First-principles data

When a pair made of scandium at the hafnium position and strontium at the hafnium position in baddeleyite-type HfO2 is calculated with PBE0 (remark: the host may rearrange around Sc_Hf–Sr_Hf(-1)), the metastable (-1/-2) double acceptor level above the valence band is 2.10 eV.